DFT results

## Cd2PCl2 (P21/c)
r²SCAN results
density of states effective mass for electrons: 1.0 mₑ
effective conduction band density of states (300 K): 2.6e+19 per cm³
spacing of the two lowest CBs: 0.09 eV
hole effective mass: 0.58 mₑ
hole DOS mass mdh: 1.2 mₑ
valence-band effective DOS at room temperature: 3.4e+19 per cm³

## BaMgSrTe₃ (Pnma, orthorhombic)
r2SCAN+rVV10 results
density of states effective mass for electrons: 0.43 mₑ
effective conduction band density of states (300 K): 7.1e+18 per cm³
spacing of the two lowest CBs: 0.14 eV
hole effective mass: 1.0 mₑ
hole DOS mass mdh: 1.1 mₑ
valence-band effective DOS at room temperature: 2.9e+19 per cm³

## Ca₃Mn₃O₂₄Sr₅Ti₅ (P1, triclinic)
r2SCAN+U results
density of states effective mass for electrons: 0.95 mₑ
effective conduction band density of states (300 K): 2.3e+19 per cm³
splitting between the lowest CB and the next like-spin CB: 0.40 eV
energy separation to the opposite-spin conduction band minimum: 0.01 eV
hole effective mass: 2.5 mₑ
hole DOS mass mdh: 3.8 mₑ

## Cl₂K₅NbO₄ (Amm2, orthorhombic)
r²SCAN results
density of states effective mass for electrons: 0.59 mₑ
effective conduction band density of states (300 K): 1.1e+19 per cm³
spacing of the two lowest CBs: 1.28 eV
hole effective mass: 4.7 mₑ
hole DOS mass mdh: 8.4 mₑ
valence-band effective DOS at room temperature: 6.1e+20 per cm³